- Ba2ScBiPb2O9 [Cmmm]: MACE-MPA-0 (machine-learned potential) volume per atom 15.5 Å3/atom